Calculated properties

Formula & Case & Method & Remark & Result \\
\hline
bare p(2×2) buckled-dimer (100) surface of germanium modified by adding 3.1 chlorine atoms per square nanometer & recoil ejection of Cl from the surface, outermost Cl coordinated to 1 Ge of the surface, kicked straight out along the normal, lateral cell area 1.28 nm², 0 K & PBEsol on r2SCAN geometries & the same calculation in r2SCAN missed its lab check on differences between elements' cohesive energies & rigid dissociation energy for loss of neutral Cl (no atoms relaxed) 3.82 eV \\
initially bare Si(100), with buckled dimers (p(2×2)), then modified (added HCl: 1.7 per nm²) & recoil ejection of SiCl from the surface, kick along the outward normal to the group SiCl as a whole, which has 3 Si-Si bonds to the surface and whose Si lies 1.94 Å below the highest atom, 1.18 nm² cell at 0 K & PBEsol on r2SCAN geometries & the same calculation in r2SCAN missed its lab check on differences between elements' cohesive energies & E_removal (neutral SiCl to infinite separation, unrelaxed) 6.04 eV \\
AlN(0001) terminated by OH on 75 % and H2O on 25 % of the top-layer Al atoms & recoil ejection of N from the surface, N atom 2.87 Å below the topmost atom, with 4 N-Al bonds to the surface, recoil along the outward surface normal, 1.00 nm² cell, 0 K & PBEsol on r2SCAN geometries & not checked against measurements & rigid dissociation energy for loss of neutral N (no atoms relaxed) 11.41 eV \\
initially clean Al(111) with 10.9 F atoms added per nm² & recoil ejection of AlF from the surface, recoil group: whole AlF, direction: outward normal, Al-F bonds to surface: 4, depth of group's Al below highest atom: 1.55 Å, cell: 0.83 nm², temperature: 0 K & RPBE on r2SCAN geometries & the same calculation in r2SCAN missed its lab check on differences between elements' cohesive energies & E_removal (neutral AlF to infinite separation, unrelaxed) 6.19 eV \\
hydroxylated α-Al2O3(0001), with 5.1 terminal OH and 5.1 bridging OH per nm² & recoil ejection of OH from the surface, COM kick to OH along the outward normal, 1 O-Al bond to slab, group's O at depth 0.61 Å from topmost atom, A_cell = 1.37 nm², T = 0 K & RPBE on r2SCAN geometries & not checked against measurements & E_removal (neutral OH to infinite separation, unrelaxed) 5.62 eV \\
reconstructed bare monoclinic HfO2(001) with O then replaced by 2 Cl at 5.7 per nm² & recoil ejection of HfCl4 from the surface, whole HfCl4 group kicked away from the surface along its normal, ligands shared with neighbours included, 2 Hf-O and 3 Cl-Hf surface bonds, Hf 2.26 Å below the topmost atom, 1.06 nm² slab cell at 0 K & r2SCAN+rVV10 on r2SCAN geometries & not checked against measurements & E_removal (neutral HfCl4 to infinite separation, unrelaxed) 9.34 eV \\
initially clean Cu(100) with 1.0 Cl atoms added per nm² & recoil ejection of Cu from the surface, Cu pushed directly away from the surface along its normal, 8 Cu-Cu and 1 Cu-Cl bonds holding it, 1.67 Å beneath the uppermost atom, 1.01 nm² cell at 0 K & r2SCAN+rVV10 on r2SCAN geometries & the same calculation in r2SCAN missed its lab check on differences between elements' cohesive energies & rigid dissociation energy for loss of neutral Cu (no atoms relaxed) 4.66 eV \\
pristine rutile TiO2(110) & recoil ejection of Ti from the surface, Ti atom 1.44 Å below the topmost atom, with 5 Ti-O bonds to the surface, recoil along the outward surface normal, 1.15 nm² cell, 0 K & HSE06 on r2SCAN geometries & not checked against measurements; the free atom's calculated spin isn't the real one's & rigid dissociation energy for loss of neutral Ti (no atoms relaxed) 20.89 eV \\
reconstructed NH2- and NH-terminated amorphous Si3N4 surface with 0.9 HCl/nm² added & recoil ejection of SiCl from the surface, recoil group: whole SiCl, direction: outward normal, Si-N bonds to surface: 3, depth of group's Si below highest atom: 2.31 Å, cell: 1.16 nm², temperature: 0 K & PBEsol on r2SCAN geometries & not checked against measurements; a learned potential made the glass & E_removal (neutral SiCl to infinite separation, unrelaxed) 12.57 eV \\
amorphous Si2N2O with NH2, OH and NH at 1.7, 3.4 and 3.4 per nm² respectively & recoil ejection of Si(OH) from the surface, Si at z_top − 2.26 Å (z_top = highest atom), Si(OH) kicked as one unit along the outward normal, bonded to the surface via 1 Si-O and 2 Si-N, A = 1.18 nm², T = 0 K & PBEsol on r2SCAN geometries & not checked against measurements; a learned potential made the glass & E_removal (neutral Si(OH) to infinite separation, unrelaxed) 13.88 eV \\
fluorinated bixbyite Y2O3(111), with 9.3 F per nm² & recoil ejection of O from the surface, kick along the outward normal to the O atom, which has 3 O-Y bonds to the surface and lies 0.35 Å below the highest atom, 1.94 nm² cell at 0 K & HSE06 on r2SCAN geometries & not checked against measurements & rigid dissociation energy for loss of neutral O (no atoms relaxed) 9.58 eV \\
Si–H-terminated 4H-SiC(0001) (one H on each outermost Si) & recoil ejection of C from the surface, C atom 2.10 Å below the topmost atom, with 4 C-Si bonds to the surface, recoil along the outward surface normal, 0.98 nm² cell, 0 K & r²SCAN & not checked against measurements & rigid dissociation energy for loss of neutral C (no atoms relaxed) 13.23 eV \\